Compound, System, Method, Remark, Bader charge of Rh (ground state) [e], "Bader charge of Rh (with the core hole, counting its charge) [e]"
bare Rh(111) slab, "surface Rh atom (bonded to H and 9 Rh, and to C of the adsorbate; level with the adsorbate-free surface's top heavy atom) beside reacted SiMe3Cl (split into C2H6Si (on Rh), CH3 (on Rh) and Cl (on Rh)), coverage 1.01 per nm²", r²SCAN on r²SCAN+rVV10 geometries, other products may be lower, 0.04, -0.08